DFT results

compound & space group & functional & average volume per atom [Å^3/atom] \\
\hline
rhombohedral GaAl6N3As4 & R3m, No. 160 & DFT-PBEsol & 17.1 \\
rhombohedral SrTiN2 & R-3m, No. 166 & MS2 & 12.8 \\